Q: What does r²SCAN give for Sc2AgGa3 in Pmm2?
A: The V/N is 18.0 Å³ per atom.